{"compound": "TlNO3", "space_group": "R3m", "method": "GGA-PBEsol", "remark": "without LO-TO splitting", "highest zone-center phonon frequency [cm⁻¹]": 1324}